Relaxed structures from a DFT study of the aqueous equilibrium [Cr(H3SiO4)(H2O)5]²⁺ + H3SiO4⁻ ⇌ [Cr(H3SiO4)2(H2O)4]⁺ + H2O; ligand, in any protonation state: silicate

They can include metastable forms and fragments. Learned potentials proposed many of the starting structures.

A dissolved species (1 Cr, 14 H, 12 O and 2 Si atoms, charge +1, quartet), relaxed in B3LYP-D4 in a continuum of water:
29
pbc="F F F"
Cr 0.434 0.318 -1.05
O 0.93 0.495 0.769
Si 1.411 -0.416 1.978
O 2.051 -1.791 1.319
O 0.096 -0.755 2.923
O 2.603 0.217 2.91
O -1.209 -0.569 -0.746
Si -2.446 -0.337 0.243
O -2.331 -1.041 1.711
O -2.567 1.32 0.383
O -3.855 -0.967 -0.325
O 0.033 0.28 -3.078
O 1.411 -1.464 -1.241
O -0.446 2.157 -0.945
O 2.219 1.245 -1.579
H 2.389 -2.514 1.867
H 0.219 -1.225 3.762
H 2.394 0.951 3.507
H -1.478 -0.946 2.197
H -3.17 1.719 1.028
H -4.162 -0.673 -1.195
H 0.763 0.039 -3.674
H -0.718 -0.287 -3.324
H 1.733 -1.797 -0.362
H 0.856 -2.17 -1.614
H -0.681 2.538 -1.808
H -1.296 2.078 -0.431
H 2.207 1.822 -2.362
H 2.61 1.773 -0.863

A dissolved species (1 Cr, 14 H, 12 O and 2 Si atoms, charge +1, quartet), relaxed in B3LYP-D4 in a continuum of water:
29
pbc="F F F"
Cr 0.432 0.453 -0.94
O 0.739 0.565 0.928
Si 1.22 -0.36 2.126
O 2.096 -1.586 1.43
O -0.095 -0.95 2.929
O 2.109 0.39 3.283
O -1.103 -0.642 -0.805
Si -2.431 -0.601 0.091
O -2.368 -1.42 1.501
O -2.714 1.021 0.354
O -3.727 -1.294 -0.646
O 0.139 0.462 -2.989
O 1.681 -1.137 -1.141
O -0.652 2.175 -0.813
O 2.103 1.65 -1.301
H 2.47 -2.31 1.953
H 0.013 -1.387 3.787
H 2.984 0.731 3.046
H -1.578 -1.273 2.074
H -3.403 1.309 0.97
H -3.974 -0.966 -1.523
H 0.924 0.459 -3.562
H -0.444 -0.245 -3.315
H 1.943 -1.506 -0.253
H 1.318 -1.876 -1.657
H -0.902 2.555 -1.672
H -1.504 1.972 -0.337
H 2.792 1.27 -1.872
H 1.93 2.543 -1.645

A dissolved species with 12 outer waters (1 Cr, 38 H, 24 O and 2 Si atoms, charge +1, quartet), relaxed in B3LYP-D4 in a continuum of water:
65
pbc="F F F"
Cr 0.541 -0.125 -0.337
O 0.91 0.466 1.44
Si 1.715 -0.024 2.733
O 2.163 -1.595 2.482
O 0.747 -0.036 4.064
O 3.018 0.933 3.008
O -0.932 -1.209 0.272
Si -1.96 -0.903 1.475
O -1.496 -1.316 2.988
O -2.331 0.701 1.382
O -3.319 -1.831 1.268
O 0.174 -0.745 -2.252
O 1.844 -1.695 -0.166
O -0.663 1.472 -0.57
O 2.085 1.064 -1.052
H 2.788 -2.038 3.075
H 0.41 0.856 4.355
H 3.181 1.604 2.307
H -0.766 -0.827 3.427
H -3.058 1.076 1.949
H -3.468 -2.127 0.348
H 0.552 -0.149 -2.95
H 0.478 -1.67 -2.423
H 2.001 -1.961 0.772
H 1.585 -2.482 -0.717
H -1.026 1.662 -1.485
H -1.419 1.402 0.065
H 2.897 0.53 -1.274
H 2.384 1.733 -0.381
O -1.213 -4.773 -1.95
H -1.8 -3.998 -1.76
H -1.284 -5.344 -1.17
O -4.364 1.533 2.921
H -4.92 0.717 2.838
H -4.889 2.242 2.52
O 4.125 -0.632 -1.425
H 3.513 -1.262 -0.992
H 4.23 -0.962 -2.33
O 2.706 1.37 -5.933
H 3.09 2.248 -6.083
H 3.471 0.774 -5.888
O -0.215 2.428 4.557
H 0.312 2.97 5.163
H -0.066 2.817 3.662
O 0.347 3.081 1.927
H -0.359 3.474 1.391
H 0.389 2.13 1.65
O 1.119 1.28 -3.707
H 1.648 1.522 -2.921
H 1.721 1.32 -4.49
O 2.91 2.782 0.897
H 2.072 3.184 1.22
H 3.505 3.519 0.691
O -2.596 -2.483 -1.423
H -2.842 -1.972 -2.208
H -1.872 -1.966 -0.98
O -1.411 2.078 -3.039
H -2.05 1.457 -3.422
H -0.546 1.845 -3.452
O 1.035 -3.313 -2.094
H 1.692 -3.739 -2.665
H 0.259 -3.936 -2.036
O -5.569 -0.915 2.614
H -6.342 -0.928 2.029
H -4.84 -1.314 2.085
